{"formula": "S₄Sc₄Si", "sg": "Cc", "xc": "r²SCAN", "calculated density [g/cm^3]": 3.167, "average nearest-neighbor distance [Å]": 2.494, "a [Å]": 12.48, "unit-cell edge length b [Å]": 8.357, "unit-cell parameter c [Å]": 6.943, "lattice parameter β (conventional cell) [degrees]": 103.2}